Computed values

formula	system	method	remark	result
monoclinic HfO2	interstitial Cu atom paired with La at the Hf position, charge 0, atom: O with 1 Cu at 1.96 Å, 2 Hf at 2.11 to 2.12 Å and 1 La at 2.44 Å, 2.0 Å from the defect	PBEsol ΔSCF on r²SCAN geometries	such values missed their lab check	O 1s binding energy shift with respect to the corresponding site in the pristine bulk 0.10 eV; O 1s XPS chemical shift vs. the mean of all oxygen sites in the defect-free crystal -0.14 eV
amorphous ZrO2 on an amorphous Al2O3 substrate	O atom (bonded to 3 Al at 1.78 to 1.95 Å; 2.8 Å from the defect's centre; 2.8 Å into the amorphous Al2O3 from the interface) at an O vacancy (charge 0; 4.2 Å into the amorphous Al2O3 from the interface) in a stack	PBEsol ΔSCF on HSE06 geometries	atoms' shifts narrowly missed their lab check; one small model of the interface; includes this model's interface dipole	core-level shift (CLS) of O 1s from its mean binding energy inside the pristine (defect-free) amorphous ZrO2 0.82 eV; oxygen 1s chemical shift excluding final-state screening, referred to the average photoemission line inside the amorphous ZrO2 film without the defect -0.08 eV; final-state term in ΔEB(O 1s), taking the interior mean of the defect-free amorphous ZrO2 as zero 0.90 eV